formula, case, method, average Si-Cl bond distance [Å], average B-N bond distance [Å], average B-C bond distance [Å], average Si-C bond distance [Å], closest intermolecular Cl···H contact [Å], closest intermolecular Cl···Si contact [Å]
solid C3H9B3Cl9N3Si3 (SMILES Cl[Si](Cl)(Cl)CB1NB(C[Si](Cl)(Cl)Cl)NB(C[Si](Cl)(Cl)Cl)N1), "molecular solid crystallizing in R3c, primitive cell containing 2 formula units", rev-vdW-DF2, 2.061, 1.434, 1.588, 1.844, 2.76, 3.87